Compound; Case; Theory; Remark; Highest harmonic wavenumber of H [cm-1]; Bader charge of H [e]
oxygen vacancy containing a single hydrogen atom, low-density amorphous InGaZnO4, 4.75 g/cc; +1 charge state, H–Ga and H–In bond lengths 1.63 and 2.25 Å, shortest H···O distance 2.64 Å; r2SCAN; "a learned potential made the glass; this method's wavenumbers just missed their lab check"; 1669; -0.46